First-principles data

## amorphous As2Se3, reaction As-Se + H2 → As-H + H-Se of one molecule with one As-Se bond, at one 2.42 Å bond picked as typical, with the attacked As bonded to 3 Se, and the leaving Se to 2 As at an angle of 91° to the bond
r²SCAN on r²SCAN+rVV10 geometries results
remark: not checked against measurements; a learned potential made the glass
energy of the pre-reaction complex relative to the gas-phase molecule and the bare glass: 0.16 eV

## Hf at the Σ5 (210)[001] symmetric tilt grain boundary in bcc Mo, one solute atom per 0.89 nm²
DFT-r2SCAN results
remark: not checked against measurements
ΔE_seg,FS from substitutional bulk Mo, solute in as-cleaved position, negative if bound: -0.72 eV